Calculated properties

TlGaPBi (space group Cc) | r2SCAN+D3(BJ) | volume: 28.7 Å³ per atom
In₂AuPd (space group #123), at 10 GPa | DFT (LDA) | density of states within about 0.2 eV of the Fermi level: 0.232 states/eV per atom | mean Fermi velocity: 11.69 10⁵ m/s
AlAu₂Y₂ (space group #65) | DFT-HSE06 | computed band gap: 0.00 eV
WAs₂ (space group #12), +3% axial strain in the [010] direction | DFT-PBEsol | lowest optical phonon at the zone centre (negative if imaginary): 119.6 cm⁻¹
Ag₂ScY (space group #225) | vdW-DF3-opt2 | volume: 21.6 Å³ per atom
Ni₂TaTi₃ (space group #42) | DFT-HSE06 | computed band gap: 0.00 eV
VNbN₂ (space group #44) | DFT-PBEsol | longest distance from Nb to its first shell of neighbours: 2.155 Å
Fe2Co (space group P-3m1), +3% biaxial strain in the (0001) plane, other dimensions held | EAM (force field) | lowest optical phonon at the zone centre (negative if imaginary): 130.8 cm⁻¹
Zn₂SSe (space group #115) | evGW@r2SCAN | computed smallest direct gap: 3.344 eV
Co₂RhLa (space group #166) | DFT-PBEsol | density of states within about 0.2 eV of the Fermi level: 1.187 states/eV per atom | mean Fermi velocity: 2.158 10⁵ m/s | spin polarisation near the Fermi level: -62.35 % | shear modulus (Hill average): 43.30 GPa | Young's modulus (Hill average): 115.7 GPa | elastic constant C11: 271.1 GPa
KRbCs₂S₂ (space group #115) | DFT-r2SCAN | mean electronic relative permittivity: 3.119 | long-wavelength refractive index (mean over directions): 1.766 | birefringence (extraordinary less ordinary index): 0.000
Y₂S₂Se (space group #166) | rVV10 | volume: 26.8 Å³ per atom